First-principles data

| formula | space group | case | method | result |
|---|---|---|---|---|
| Fe5Ni4Si3 | #12 | - | PBEsol+DMFT | largest persistent d-electron local moment in the paramagnet 2.267 μB; maximum equal-time d-shell moment 2.560 μB |
| Ba2LaRuO6 | R-3 | +3% uniaxial strain along [0001], other dimensions held | PBEsol+DMFT | largest persistent d-electron local moment in the paramagnet 2.400 μB; maximum equal-time d-shell moment 2.711 μB |
| TiAl2 | #63 | - | PBEsol+DMFT | largest persistent d-electron local moment in the paramagnet 0.227 μB; maximum equal-time d-shell moment 1.666 μB; quasiparticle mass enhancement 1.174 |
| NiWO4 | #13 | -1% biaxial strain parallel to (010) | PBEsol+DMFT | largest persistent d-electron local moment in the paramagnet 1.829 μB; maximum equal-time d-shell moment 1.881 μB |
| La2Fe17 | #166 | -1% biaxial strain parallel to (0001) | PBEsol+DMFT | largest persistent d-electron local moment in the paramagnet 1.337 μB; maximum equal-time d-shell moment 2.189 μB; quasiparticle mass enhancement 2.768 |
| Cu3NiTe4 | P-43m | - | PBEsol+DMFT | largest persistent d-electron local moment in the paramagnet 0.160 μB; maximum equal-time d-shell moment 1.040 μB; quasiparticle mass enhancement 1.197 |
| Nb4FeCu3 | #123 | - | PBEsol+DMFT | largest persistent d-electron local moment in the paramagnet 0.477 μB; maximum equal-time d-shell moment 1.825 μB |
| Co3CuO | Pm-3m | - | PBEsol+DMFT | largest persistent d-electron local moment in the paramagnet 1.120 μB; maximum equal-time d-shell moment 1.632 μB; quasiparticle mass enhancement 4.242 |
| Co2AgAl | P4/mmm | - | PBEsol+DMFT | largest persistent d-electron local moment in the paramagnet 0.885 μB; maximum equal-time d-shell moment 1.568 μB; quasiparticle mass enhancement 2.704 |
| Hf3MoC2N2 | #166 | - | PBEsol+DMFT | largest persistent d-electron local moment in the paramagnet 0.102 μB; maximum equal-time d-shell moment 1.745 μB; quasiparticle mass enhancement 1.055 |
| Zr3Co3Zn2Hg | #38 | - | PBEsol+DMFT | largest persistent d-electron local moment in the paramagnet 0.304 μB; maximum equal-time d-shell moment 1.426 μB; quasiparticle mass enhancement 1.284 |
| LaY2Co2B2O3 | #139 | +1% biaxial strain parallel to (001) | PBEsol+DMFT | largest persistent d-electron local moment in the paramagnet 0.064 μB; maximum equal-time d-shell moment 1.343 μB; quasiparticle mass enhancement 1.108 |
| LuY2Fe9 | #166 | - | PBEsol+DMFT | largest persistent d-electron local moment in the paramagnet 1.299 μB; maximum equal-time d-shell moment 2.135 μB; quasiparticle mass enhancement 2.698 |
| RbRuS2 | #15 | under an applied pressure of 6 GPa | PBEsol+DMFT | largest persistent d-electron local moment in the paramagnet 0.216 μB; maximum equal-time d-shell moment 1.595 μB; quasiparticle mass enhancement 1.160 |
| Ba2Fe2OSe2H2 | #139 | - | PBEsol+DMFT | largest persistent d-electron local moment in the paramagnet 3.816 μB; maximum equal-time d-shell moment 3.843 μB |
| RuPt2AgCu4 | #166 | +1.5% biaxial strain parallel to (11-20) | PBEsol+DMFT | largest persistent d-electron local moment in the paramagnet 0.824 μB; maximum equal-time d-shell moment 1.687 μB; quasiparticle mass enhancement 1.424 |